{"compound": "LiCu2Sn", "space_group": "P63/mmc", "method": "DFT (r2SCAN)", "average Bader charge of Li [e]": 0.86, "average Bader charge of Cu [e]": -0.38, "average Bader charge of Sn [e]": -0.11}
{"compound": "CsGaHP3O10", "space_group": "Pca2_1, No. 29", "method": "DFT (r2SCAN)", "hole effective mass along [010] [m0]": 14, "hole effective mass along the c axis [m0]": 31}
{"compound": "Cs2Sb2OF10", "space_group": "P2/c, No. 13", "method": "DFT (r2SCAN)", "V/N [A^3/atom]": 18}
{"compound": "HfZrCSb", "space_group": "P-6m2", "method": "DFT (r2SCAN)", "absorption cross section per unit volume of a small sphere in water from 400 to 700 nm [μm²/μm³]": 17, "absorption cross section per unit volume of a small sphere in water from 700 to 1350 nm [μm²/μm³]": 5.6}
{"compound": "Co4GeN", "space_group": "C2/c", "method": "DFT (r2SCAN)", "Drude plasma frequency [eV]": 1.88, "rms band velocity at the Fermi level [×10⁵ m/s]": 1.78, "ρλ [×10⁻¹⁶ Ω m²]": 27.0, "lowest plasma frequency ω_p [eV]": 1.59, "maximum plasma frequency [eV]": 2.18, "ρλ product along the best axis [×10⁻¹⁶ Ω m²]": 19.6}
{"compound": "Y4C7", "space_group": "P2_1/c, No. 14", "method": "DFT (r2SCAN)", "n-type DOS effective mass [m0]": 1.9, "effective DOS N_c (T = 300 K) [per cm³]": 6.4e+19, "energy separation between the two lowest conduction bands [eV]": 0.00, "hole effective mass m_p* [m0]": 0.75, "density-of-states mass m_d* for holes [m0]": 0.76, "effective DOS N_v (T = 300 K) [per cm³]": 1.6e+19}
{"compound": "Ba2PrRuO6", "space_group": "C2/m, No. 12", "method": "DFT (r2SCAN)", "m_e*[010] [m0]": 0.59, "m_e* along c [m0]": 0.64}
{"compound": "Na2AcCrH8", "space_group": "P-3m1, No. 164", "method": "DFT (r2SCAN)", "ΔE_f [eV/atom]": -0.3}
{"compound": "Ba6As2SeS", "space_group": "P21/c", "method": "r²SCAN+rVV10 shifted to the HSE06 gap", "refractive index for 589 nm light polarised at an angle of 3° to the a-axis": 3.14, "index of refraction along b at a wavelength of 589 nm": 3.13, "index of refraction at 589 nm almost perpendicular to the ab-plane": 3.19}
{"compound": "Ti3Co", "space_group": "I-42m", "method": "DFT (r2SCAN)", "V/N [A^3/atom]": 15}
{"compound": "Hf2OsH2", "space_group": "I4/mmm, No. 139", "method": "DFT (r2SCAN)", "intensity reflection coefficient at 450 nm [%]": 42, "intensity reflection coefficient at 550 nm [%]": 44, "intensity reflection coefficient at 633 nm [%]": 44, "intensity reflection coefficient at 650 nm [%]": 44}
{"compound": "Y4Co2Sn5", "space_group": "C2/m, No. 12", "method": "DFT (r2SCAN)", "remark": "metallic, and in good metals electrons carry most of the heat", "Pugh's ratio B/G": 1.73, "longitudinal acoustic velocity [km s⁻¹]": 4.35, "shear-wave speed c_s [km s⁻¹]": 2.49, "average elastic wave velocity v_m [km s⁻¹]": 2.76, "T_Debye [K]": 287, "minimal lattice thermal conductivity (k_min) [W m-1 K-1]": 0.63}
{"compound": "BaMgGa2", "space_group": "Pnma, No. 62", "method": "DFT (r2SCAN)", "first-neighbor distance r(Ga–Ga) [Å]": 2.53, "first-neighbor distance r(Mg–Ga) [Å]": 2.84, "first-neighbor distance r(Ba–Ga) [Å]": 3.50}
{"compound": "YNiPt", "space_group": "P-62m, No. 189", "method": "DFT (r2SCAN)", "DOS at the Fermi level (SOC included) [per eV per atom]": 0.51, "E_coh (SOC) [eV/atom]": 5.39}
{"compound": "BaPtAgSn2", "space_group": "P4/nmm", "method": "DFT (r2SCAN)", "first-neighbor distance r(Pt–Sn) [Å]": 2.69, "first-neighbor distance r(Ag–Sn) [Å]": 2.85, "first-neighbor distance r(Ba–Sn) [Å]": 3.61}
{"compound": "TiFeNiPt", "space_group": "Pmmm, No. 47", "method": "DFT (r2SCAN)", "magnetic moment [μB per atom]": 0.5}
{"compound": "LuV2O6", "space_group": "P-1, No. 2", "method": "r²SCAN+U", "number of 2p electrons per oxygen atom in filled states": 4.8, "oxygen 2p band centre (filled states only, valence band top at zero) [eV]": -3.97}
{"compound": "LaBi2Cu2O4Se2", "space_group": "I4/mmm", "method": "r²SCAN+rVV10", "shear modulus μ [GPa]": 37.1, "modulus of elasticity in tension [GPa]": 94.9, "Poisson's ratio ν": 0.28, "volumetric mass density [g/cm^3]": 7.86, "B [GPa]": 67.5, "universal anisotropy factor A_U": 0.53}
{"compound": "Y4IrZn3", "space_group": "P4/mmm, No. 123", "method": "DFT (r2SCAN)", "Drude plasma frequency [eV]": 4.27, "rms band velocity at the Fermi level [×10⁵ m/s]": 4.84, "ρλ [×10⁻¹⁶ Ω m²]": 13.9, "lowest plasma frequency ω_p [eV]": 3.30, "maximum plasma frequency [eV]": 4.68, "ρλ product along the best axis [×10⁻¹⁶ Ω m²]": 12.1}
{"compound": "MgZn4Ga2", "space_group": "P-1, No. 2", "method": "DFT (r2SCAN)", "ε_2 at 0.5 eV excluding the intraband (Drude) term": 72, "ε_2 at 0.75 eV excluding the intraband (Drude) term": 91, "ε_2 at 1 eV excluding the intraband (Drude) term": 69, "ε_2 at 1.25 eV excluding the intraband (Drude) term": 53, "ε_2 at 1.5 eV excluding the intraband (Drude) term": 57, "ε_2 at 2 eV excluding the intraband (Drude) term": 36}
{"compound": "Mg2Rh5GeSi2", "space_group": "P4/mbm, No. 127", "method": "DFT (r2SCAN)", "unscreened Drude plasma frequency ħω_p [eV]": 3.44, "lowest of the three principal unscreened plasma energies [eV]": 2.24, "lowest plasmon energy [eV]": 19.33, "plasmonic quality factor −ε_1/ε_2 at 633 nm": 0.00, "opaque-surface solar absorptance α_sol [%]": 44, "daylight transmittance of a 10 nm film [%]": 29}
{"compound": "HfVCo", "space_group": "Amm2, No. 38", "method": "DFT (r2SCAN)", "ΔE_f [eV/atom]": -0.2}
{"compound": "pyrophosphoryl fluoride", "space_group": "Pcca, No. 54", "method": "r²SCAN+rVV10", "ΔE_f [eV/atom]": -2.5}
{"compound": "triiron aluminide", "space_group": "P4/mmm, No. 123", "method": "DFT (r2SCAN)", "ε_2 at 0.5 eV excluding the intraband (Drude) term": 64, "ε_2 at 0.75 eV excluding the intraband (Drude) term": 61, "ε_2 at 1 eV excluding the intraband (Drude) term": 31, "ε_2 at 1.25 eV excluding the intraband (Drude) term": 22, "ε_2 at 1.5 eV excluding the intraband (Drude) term": 18, "ε_2 at 2 eV excluding the intraband (Drude) term": 18}
{"compound": "Ba(SeH)F", "space_group": "Amm2, No. 38", "method": "DFT (r2SCAN)", "V/N [A^3/atom]": 21}
{"compound": "RhPtSb4", "space_group": "P2_1/c, No. 14", "method": "DFT (r2SCAN)", "DOS at the Fermi level (SOC included) [per eV per atom]": 0.51}
{"compound": "manganese sulfite", "space_group": "R-3, No. 148", "method": "r²SCAN+U", "n-type DOS effective mass [m0]": 12, "effective DOS N_c (T = 300 K) [per cm³]": 1.1e+21, "energy separation to the next conduction band of the same spin [eV]": 0.00, "hole effective mass m_p* [m0]": 4.8, "density-of-states mass m_d* for holes [m0]": 8.7, "effective DOS N_v (T = 300 K) [per cm³]": 6.5e+20}
{"compound": "CePd2As2", "space_group": "I4/mmm, No. 139", "method": "DFT (r2SCAN)", "number of 4s electrons per arsenic atom in filled states": 1.6, "normalized first moment of the occupied As 4s projected density of states about E_F [eV]": -11.94, "number of 4p electrons per arsenic atom in filled states": 3.5, "normalized first moment of the occupied As 4p projected density of states about E_F [eV]": -4.30}
{"compound": "K3LiMn2Cl9", "space_group": "P-3m1, No. 164", "method": "r²SCAN+U", "principal component of the electric field gradient at the lithium site [×10²¹ V/m²]": -0.01, "principal component of the electric field gradient at the manganese site [×10²¹ V/m²]": 0.48, "quadrupole asymmetry parameter for manganese": 0.00, "magnitude of the Mn quadrupole coupling constant [MHz]": 3.82, "highest ν_NQR(Mn) [MHz]": 1.15}
{"compound": "ScZrGa4", "space_group": "Immm, No. 71", "method": "DFT (r2SCAN)", "average imaginary part of the interband relative permittivity (800–2500 nm)": 31}
{"compound": "CdH2SCl2", "space_group": "Cmc2_1, No. 36", "method": "r²SCAN+rVV10", "energy above the convex hull [meV/atom]": 38, "cohesive energy (E_coh) [eV/atom]": 2.71, "volumetric mass density [g/cm^3]": 3.18}
{"compound": "Ba2Au7Al12", "space_group": "P-6, No. 174", "method": "DFT (r2SCAN)", "spectral width of the indefinite-permittivity range [eV]": 0.00, "average imaginary part of the interband relative permittivity (800–2500 nm)": 55}